Computed values

Crystal, System, Method, Bond length O-Si (at the defect) [Å]
low quartz (silicon(IV) oxide), "O self-interstitial adjacent to Hf on the Si site, q = -2, point group C1", HSE06 at r²SCAN's lattice, 1.683